Within HSE06 on r2SCAN geometries, an In atom (neighbours O at 2.07, 2.09, 2.13, 2.14 and 2.24 Å; nearest metal In at 3.01 Å; 5.65 Å from the defect) at an O vacancy (charge +1; the missing O was bonded to 3 In; nearest metals In at 1.9 Å, In at 2.0 Å, In at 2.6 Å, Ga at 2.9 Å and In at 3.1 Å) in low-density non-crystalline InGaZnO4 (mass density 5.53 g/cm³) (remark: a learned potential made the glass; this form is never the stable one in HSE06) is found to have a site-projected s spin magnetisation (PAW sphere) of 0.001 electrons, a n_p↑ − n_p↓ within the atomic PAW sphere of 0.000 electrons and a n_d↑ − n_d↓ in the atom's PAW sphere of 0.001 electrons.